| formula | symmetry | case | method | result |
|---|---|---|---|---|
| AgBiSr | F-43m, no. 216 | (110) facet, t_film = 7.5 Å | HSE06 | calculated bandgap energy 0.8 eV |
| YSi3 | I4/mmm | - | r2SCAN+SOC | density of states within about 0.4 eV of the Fermi energy 0.352 states/eV per atom |